{"formula": "Au1 Cu1 Sn1", "sg": "I4/mmm, #139", "case": "(100) slab, slab thickness = 8.2 Å", "xc": "PBEsol", "remark": "doubtful: the k-mesh, or the interpolation on it, may be too coarse", "workfunction [eV]": 4.48}
{"formula": "Ge1 Mn1 Zr1", "sg": "I4/mmm, #139", "case": "(001) slab, slab thickness = 13.5 Å", "xc": "LDA", "remark": "doubtful", "workfunction [eV]": 3.67}
{"formula": "Ga2 Ti1", "sg": "I41/amd, #141", "case": "(001) slab, slab thickness = 6.0 Å", "xc": "OFR2", "workfunction [eV]": 4.15}
{"formula": "Ag1 Al1 Y1", "sg": "P-6m2, #187", "case": "(11-20) slab, slab thickness = 11.4 Å", "xc": "HSE12s", "remark": "doubtful: the cells may differ in a second way, such as a distortion that only some of them made, so their differences needn't come from the stated change", "workfunction [eV]": 3.81}
{"formula": "Ag1 Sr2 Zn1", "sg": "P4/mmm, #123", "case": "(110) slab, slab thickness = 10.9 Å", "xc": "r²SCAN", "workfunction [eV]": 2.71}
{"formula": "arsenic selenide", "case": "Si on the As site (6-fold site) in a sheet, 25% Si doping", "xc": "PBEsol+D3(BJ)", "remark": "doubtful", "workfunction [eV]": 4.36}
{"formula": "Cs1 F2", "sg": "I4/mmm, #139", "case": "(001) slab, slab thickness = 7.1 Å", "xc": "r2SCAN+SOC", "workfunction [eV]": 7.28}
{"formula": "In2Sb2Se3Te3", "sg": "P1", "case": "sheet, 1 layer", "xc": "LDA", "remark": "doubtful", "workfunction [eV]": 5.35}
{"formula": "Ti2TaSn", "sg": "P4/mmm", "case": "(110) surface, 4.8 Å film", "xc": "mBEEF", "workfunction [eV]": 4.68}
{"formula": "ordered GaTe0.5S0.5", "case": "Cd on the Ga site (next to 1 Ga, 1 S and 2 Te) in a sheet, 1 of 16 replaced", "xc": "LDA", "workfunction [eV]": 5.62}
{"formula": "Co1 Ga1 Ge1", "case": "thin (110)-oriented layer, approximately 10 Å thick, indexed in the unit cell of the ordered structure", "xc": "AM05", "workfunction [eV]": 4.44}
{"formula": "SmNi2Ge2", "sg": "I4/mmm", "case": "(100) surface, 4.1 Å film", "xc": "HSE12", "workfunction [eV]": 3.80}
{"formula": "C1 S3 Sc4", "sg": "I4/mmm, #139", "case": "(100) slab, slab thickness = 7.6 Å", "xc": "HISS", "workfunction [eV]": 2.57}
{"formula": "Cr1 O5 P1", "case": "Si on the P site in a sheet, 1 of 4 replaced", "xc": "PBEsol", "workfunction [eV]": 6.82}
{"formula": "Ni1 Y2 Zn1", "sg": "Fm-3m, #225", "case": "(110) slab, slab thickness = 12.1 Å", "xc": "MS1", "workfunction [eV]": 3.29}
{"formula": "Ir4 Nb5 Pd1", "sg": "P4/mmm, #123", "case": "(101) slab, slab thickness = 11.2 Å", "xc": "r²SCAN", "workfunction [eV]": 4.09}
{"formula": "Mg1 Pd5 Zn2", "sg": "I4/mmm, #139", "case": "(100) slab, slab thickness = 4.1 Å", "xc": "r2SCAN+D3(BJ)+SOC", "workfunction [eV]": 4.47}
{"formula": "Fe3N2", "sg": "Pnma", "case": "(001) surface, 5.5 Å film", "xc": "r²SCAN", "workfunction [eV]": 4.51}
{"formula": "HfZrVS6", "sg": "R3", "case": "sheet, 2 layers", "xc": "LDA", "workfunction [eV]": 6.09}
{"formula": "La1 Ru2 Sb2", "case": "thin (101)-oriented layer, ~8 Å thick, indexed on the ordered crystal's axes, outermost Sb replaced by P", "xc": "HSE06", "workfunction [eV]": 4.39}
{"formula": "Ni1 Ru1 W2", "case": "thin (100)-oriented layer, t_film ≈ 8 Å, surface ∥ parent {110}_tet, Co replacing the outermost Ni", "xc": "r²SCAN", "workfunction [eV]": 4.68}
{"formula": "As2 Cs1 Ru2", "sg": "I4/mmm, #139", "case": "(101) slab, slab thickness = 3.9 Å", "xc": "PBEsol", "workfunction [eV]": 4.18}
{"formula": "K3 Ni1 O2", "sg": "P42/mnm, #136", "case": "(100) slab, slab thickness = 12.0 Å", "xc": "r²SCAN", "workfunction [eV]": 1.96}
{"formula": "Hf1 Se2 Ta1 Te2", "sg": "Cm, #8", "case": "free-standing 2D crystal, 1L nanosheet", "xc": "HSE03", "remark": "doubtful", "workfunction [eV]": 4.50}